DFT-r2SCAN predicts that Y3PtN (Cmcm) has a nearest neighbours (Y–N) of 2.43 Å and a nearest neighbours (Y–Pt) of 2.91 Å.